Calculated properties

Hf8Fe11Co4Zn (Pmm2) by r2SCAN => largest atomic moment 2.63 μB, magnetisation 0.84 T, size of the spin polarisation at Fermi level 8 %, lead of parallel spins over the best other order 34 meV per magnetic atom
BiTh3Se4Cl (Amm2) by HSEsol => energy of formation -1.80 eV per atom